Simulation summary

Task: estimate the r²SCAN result for Sc₃PSe₂ in Immm.
Answer: width of hyperbolic range 0.00 eV and mean interband ε2 from 800 to 2500 nm 9.0

Q: What does r²SCAN give for SrAgIn in Pnma?
A: The width of hyperbolic range is 0.00 eV and the mean interband ε2 from 800 to 2500 nm is 35.